Calculations on Pb2FeMoO6 (space group P4/mmm) with DFT (r2SCAN) (remark: doubtful) yield a calculated band gap of 0.00 eV.
With PET-OMAD-S (machine-learned potential), we obtain for La6ZrNbBi10 (space group P-31m) a formation energy of -0.74 eV per atom.
With PET-OMat-S (machine-learned potential), we obtain for orthorhombic ordered ZrGa<sub>0.75</sub>Al<sub>0.25</sub> (space group #25) a formation energy of -0.58 eV per atom.
Calculations on orthorhombic Sr<sub>2</sub>CaBi<sub>2</sub> (space group #36) (+3% isotropic strain within the (001) plane) with optB86b-vdW yield a calculated band gap of 0.00 eV.
Calculations on orthorhombic K<sub>2</sub>PdF<sub>3</sub>I (space group #38) with DFT (PBEsol) yield a formation energy of -1.87 eV per atom.
Calculations on orthorhombic Zr<sub>4</sub>Si<sub>4</sub>Te<sub>2</sub>SeS (space group #44) with DFT (PBEsol) yield a density of states within about 0.4 eV of the Fermi level of 0.182 states/eV per atom and an energy relative to the I4mm order of 18.87 meV/atom.
With DFT (PBEsol), we obtain for tetragonal Ta<sub>4</sub>FeCu<sub>3</sub> (space group #123) an elastic constant C33 of 265.9 GPa, an elastic constant C44 of 97.72 GPa, a Poisson's ratio (Hill average) of 0.378, a longitudinal speed of sound in a polycrystal of 4.457 km/s, a transverse speed of sound in a polycrystal of 1.977 km/s and an elastic Debye temperature of 273.1 K.
Calculations on CaCu4SbAs (space group Cmmm) (at 3 GPa) with DFT (r2SCAN) yield a lattice constant a of 10.52 Å, a lattice constant b of 10.85 Å, a lattice constant c of 4.006 Å, a density of 7.135 g/cm³, a mean distance to the nearest neighbour of 2.554 Å and a shortest distance from Cu to its first shell of neighbours of 2.427 Å.
Calculations on Co5Ni3 (space group Cmmm) with DFT (r2SCAN) yield a calculated band gap of 0.00 eV.
With DFT (r2SCAN), we obtain for orthorhombic ordered In<sub>0.875</sub>Al<sub>0.125</sub>Sb (space group #25) (-1.5% [001] uniaxial strain) (remark: doubtful: the cell's symmetry or starting geometry may have kept it from a lower structure) a density of states within about 0.4 eV of the Fermi level of 0.406 states/eV per atom, an energy relative to the unstrained cell of 1.918 meV/atom and a uniaxial stress, positive in tension of -1.422 GPa.
With r2SCAN+rVV10, we obtain for HfTi2SnS8 (space group P3m1) a calculated band gap of 0.64 eV.
With HISS, we obtain for monoclinic MoAu<sub>5</sub> (space group #10) (-1.6% isotropic strain within the (001) plane) a density of states within about 0.4 eV of the Fermi level of 0.295 states/eV per atom and a largest spin moment on one atom of 3.012 μB.
With DFT (r2SCAN), we obtain for rhombohedral Mg<sub>3</sub>ZnV<sub>2</sub>O<sub>8</sub> (space group #166) (+1.2% [0001] uniaxial strain) a lattice constant a of 5.899 Å, a lattice constant c of 14.52 Å, a density of 4.191 g/cm³, a mean distance to the nearest neighbour of 1.894 Å, a shortest distance from Zn to its first shell of neighbours of 2.097 Å and a longest distance from Zn to its first shell of neighbours of 2.097 Å.
With hybrid DFT (HSE06), we obtain for monoclinic Ti<sub>4</sub>Rh<sub>4</sub>As<sub>3</sub>P (space group #6) a calculated band gap of 0.00 eV.
With hybrid DFT (HSE06), we obtain for trigonal HfPtSe<sub>2</sub>Te<sub>2</sub> (space group #164) (remark: doubtful: it includes the strain energy of another functional's geometry) a formation energy of -0.72 eV per atom.
With DFT (r2SCAN), we obtain for Ge5S2Se3 (space group I4/mmm) a formation energy of -0.13 eV per atom.
Calculations on orthorhombic Ru<sub>3</sub>Al<sub>2</sub>Si (space group #65) with DFT (r2SCAN) yield a density of states within about 0.2 eV of the Fermi level of 0.560 states/eV per atom.
Calculations on cubic TiTaFePt (space group #216) with DFT (LDA) yield a density of states within about 0.2 eV of the Fermi level of 1.224 states/eV per atom, a mean Fermi velocity of 3.248 10⁵ m/s, a spin polarisation near the Fermi level of 3.26 % and a largest spin moment on one atom of 1.250 μB.
With rev-vdW-DF2, we obtain for AsFCl2 (space group Cm) a bulk modulus of 9 GPa.
With DFT (r2SCAN), we obtain for SrPbTeO6 (space group P312) a formation energy of -1.70 eV per atom.
With DFT (r2SCAN), we obtain for cubic PtCo<sub>3</sub>Al<sub>4</sub> (space group #229) a density of 8.095 g/cm³, a mean distance to the nearest neighbour of 2.519 Å, a lattice constant a of 5.817 Å and a mean distance from the Co site to its 8 nearest neighbours of 2.519 Å.
Calculations on triclinic C<sub>18</sub>H<sub>10</sub>F<sub>2</sub>N<sub>2</sub>O<sub>4</sub> (space group #2) (pressure: 3 GPa) with r2SCAN+D3(BJ) yield a density of states within about 0.4 eV of the Fermi level of 0.076 states/eV per atom.
With rev-vdW-DF2+SOC, we obtain for hexagonal manganese triiodide (space group #193) (moments aligned in the same direction) a magnetic moment of 1.01 μB per atom.
Calculations on tetragonal HfFeNiSi<sub>2</sub> (space group #119) with DFT (PBEsol) yield a formation energy of -0.76 eV per atom.
With WC, we obtain for FePd2Cu (space group I4/mmm) (spins 90° spiral) a largest spin moment on one atom of 3.169 μB and an energy relative to the parallel start of 87.96 meV per Fe atom.
Calculations on tetragonal BaRu<sub>2</sub>SbP (space group #107) (fixed BaRu<sub>2</sub>AsP cell) with PET-OMAD-S (machine-learned potential) yield a shear modulus (Hill average) of 44.55 GPa, a Young's modulus (Hill average) of 116.8 GPa, an elastic constant C11 of 185.6 GPa, an elastic constant C12 of 96.38 GPa, an elastic constant C13 of 90.04 GPa and an elastic constant C33 of 93.34 GPa.
With vdW-DF-C09, we obtain for rhombohedral Mg<sub>2</sub>Ni<sub>3</sub>Si (space group #166) (-3% uniaxial deformation along [0001], cell otherwise fixed) a calculated band gap of 0.00 eV.
With DFT (PBEsol), we obtain for orthorhombic silver gallium telluride (space group #38) (-0.8% [010] uniaxial strain) a calculated band gap of 0.00 eV. As measured, unstrained AgGaTe2 (chalcopyrite, I-42d) has a band gap of 1.32 eV (direct).
Calculations on trigonal Pb<sub>4</sub>CGe<sub>3</sub> (space group #156) with SevenNet-l3i5 (machine-learned potential) (remark: doubtful: it relaxed to a cell whose proportions differ from the given one's by over 8%) yield a shear modulus (Hill average) of 8.21 GPa, a Young's modulus (Hill average) of 23.16 GPa, an elastic constant C11 of 51.17 GPa, an elastic constant C12 of 29.82 GPa, an elastic constant C13 of 41.13 GPa and an elastic constant C33 of 76.28 GPa.
Calculations on N-niobium pentoxide (+1.5% isotropic strain within the (100) plane) with DFT (PBEsol) yield a lowest optical phonon at the zone centre (negative if imaginary) of -168.8 cm⁻¹.
With HSE12s, we obtain for AgSnSb (space group P3m1) (-0.5% biaxial strain in the (0001) plane) a calculated band gap of 0.00 eV.
Calculations on trigonal CaTiSeO<sub>6</sub> (space group #149) with DD-PBE0 yield a calculated smallest direct gap of 4.472 eV.